Within ωB97M-V/SMD//B3LYP-D4, the Si-Si bond of SiH2-Si on an edge of an H-terminated ten-atom silicon cluster (a (100) surface model), oxidized by H2O2 in the presence of NH3 in water (+3 explicit H2O, [preassociated etchant] = 1 M, stepwise oxidation) (remark: this method missed its lab check) is found to have a Gibbs energy change ΔG for forming the prereaction complex from the separated reactants at 25 °C of 25.3 kJ mol⁻¹, a Gibbs free energy of the first transition state (Si-O bond formation) relative to the separated reactants at 25 °C of 58.6 kJ mol⁻¹, a ΔG(INT) vs. separated reactants (adduct, 25 °C) of 45.9 kJ mol⁻¹, a TS2 free energy relative to the sum of the isolated reactants (Si-O forms as Si-Si and O-O break with H transfer, T = 25 °C) of 82.9 kJ mol⁻¹ and a relative free energy of the product complex (PC) at 25 °C, with the sum of the isolated reactants set to zero of -430.3 kJ mol⁻¹.
a free-standing (100) film of 6 cation layers cut from cubic (fluorite, Fm-3m) CeO2 (with 1 × (O replaced by 2 Cl) on each face per 29 Å² cell) was studied in one-shot HSE06 on r2SCAN+rVV10 orbitals and geometries (remark: not checked against measurements; one-shot gaps come out too wide in this compound; the k-mesh can miss a band edge), where its EA (average of both surfaces) equals 5.08 eV and its calculated band-gap energy (counting any surface states) equals 3.62 eV.
Within DFT-HSE06, the strontium–hydrogen complex (Sr_Hf–H_i) in monoclinic hafnia [P2_1/c, #14] (charge 0, spin 1/2, about C1 symmetry, nucleus: H with 1 O at 0.97 Å, 1 Hf at 2.36 Å and 1 Sr at 2.75 Å, part of the defect, 3.88 Å from the atom with the most spin) (remark: this charge is never the stable one) is found to have an eigenvalue of A(¹H) closest to zero of -0.93 MHz, a ¹H A-tensor principal component of second-largest magnitude of -1.07 MHz and a ¹H principal hyperfine coupling constant (largest in magnitude) of 1.98 MHz.
Within PBEsol ΔSCF on r2SCAN+rVV10 geometries, a surface N atom (bonded to 3 Ga, and to Al of the adsorbate; 0.1 Å above the adsorbate-free surface's top heavy atom) beside reacted AlMe2(OiPr) (split into C4H10AlO (on Ga and N) and CH3 (on Ga)) on clean GaN(10-10) surface (surface concentration Γ = 1.01 nm⁻²) (remark: its lab check passed, but had no case like this; other products may be lower) is found to have a N 1s core ionization energy (relative to the vacuum level of the surface with no adsorbate, calibrated using one experimental peak) of 402.21 eV and a N 1s BE shift from the substrate signal of 0.13 eV.
Within PBEsol + Kubo-Greenwood, a random distribution of Br on the Ir sublattice of iridium [Fm-3m, #225] (N_defects/N_sites = 2.9/100, static ions, directional average) is found to have a residual electrical resistivity of 14.9 μΩ-cm and a residual resistivity per unit defect concentration of 5.2 μΩ cm per % of sites.
an O vacancy near the interface of a-SiO2 on ML MoS2 (4.5 Å into the amorphous SiO2 from interface 1, total charge 0, reaction: Si-Si + a free H atom → Si• + H-Si, or a bridge of H) was studied in r2SCAN+rVV10 (remark: one path at one site in one model; may include a change elsewhere in the stack; a doubtful saddle; no saddle lies above both ends; not checked against measurements), where its TS energy relative to the neutral site and a gas-phase H atom equals -0.10 eV.
The band of the O-H stretch of OH bonded to Si (one mode per cell) at the reacting site after the step Al-O-H* + HfCl4 → Al-O-HfCl3* + HCl (earlier: AlMe3 monomer binds at O-H and loses Me as CH4, then H2O replaces the grafted group's Me with OH, releasing CH4 (twice)) on hydroxylated (101) face of α-cristobalite SiO2 with 4.9 OH nm⁻² present as single silanols (cell covering 1.6 square nanometres) was studied in DFT-PBEsol (remark: such values missed their lab check in r2SCAN+rVV10; the product may have lower forms), where its harmonic vibrational wavenumber ν̃ equals 3658 1/cm.
Within HSE06 on r2SCAN geometries, an In atom (bonded to 3 O and 1 H; to 4 O without the defect; 1.88 Å from the defect) at an O vacancy holding one H (charge +1; as H on metal; the missing O was bonded to 2 In and 2 Zn; nearest metals Zn at 2.0 Å, In at 2.1 Å, In at 2.4 Å, Zn at 2.5 Å and Zn at 3.5 Å) in In-Ga-Zn oxide (amorphous, 2:1:3 metal atomic ratio) (remark: such values missed their lab check, which had only other elements; a learned potential made the glass) is found to have a ¹¹⁵In quadrupolar coupling constant C_Q of 254 MHz.
O added to a threefold-coordinated C atom (bonded to three Si) near the interface of SiO2 with the polar surfaces of 4H-SiC (0.9 Å deep in 4H-SiC, interface 2, C-face (000-1) 4H-SiC/SiO2) was studied in DFT-HSE06 (remark: one site in one model; a lower structure may be missing; this method missed its lab check), where its (+1/0) charge transition level above the VBM of 4H-SiC equals 0.52 eV.
Within DFT-r2SCAN, an In atom (with a share of the trapped electrons; neighbours O at 2.21, 2.26, 2.27 and 2.44 Å; nearest metal Zn at 2.73 Å; 2.05 Å from the defect) at an O vacancy (charge 0; the missing O was bonded to 2 In and 1 Zn; nearest metals Zn at 1.7 Å, In at 2.1 Å, In at 2.5 Å, Zn at 2.7 Å and In at 3.0 Å) in indium zinc oxide (amorphous, 5 In per 1 Zn) (remark: such values missed their lab check, which had only other elements; a learned potential made the glass; it may ionize in a larger cell) is found to have a ¹¹⁵In quadrupolar coupling constant C_Q of 227 MHz and an electric field gradient asymmetry parameter of 0.76.
The aluminum–vacancy complex (Al_Y–v_O) in cubic yttria [Ia-3, #206] (q = +1, S = 1/2, 6-fold coordinated Y site with a mean O–Y distance of 2.28 Å, approximate C1 symmetry) was studied in DD-PBE0 on HSE06 geometries, where its sum of Al atomic spin populations equals 0.03 electrons, its sum of O atomic spin populations equals 0.30 electrons and its sum of Y atomic spin populations equals 0.67 electrons.
gaseous Fe(C6H6)(C4H6) (name: (benzene)(butadiene)iron) was studied in r2SCAN-D4//ωB97X-D3(BJ) (remark: not checked against measurements; the double hybrid and the other functionals disagree), where its vertical ionisation energy (VIE) equals 6.44 eV and its IE_ad equals 5.97 eV.